Calculated properties

the reaction Ta(CH3O)4(NH)* → Ta(CH3O)3(NH)* + CH3O* on N-terminated ε-TaN(10-11) was studied in rev-vdW-DF2 (remark: the barrier may be too low, as DFT didn't follow the whole path), where its d$_{TS}$(Ta-O), breaking bond equals 2.65 angstrom, its magnitude of the imaginary frequency at the transition state in the rigid-slab approximation equals 50 cm-1, its Bader charge on the adsorbate in the transition state (net) equals -0.92 e and its ZPVE correction to the forward barrier height equals -0.04 eV.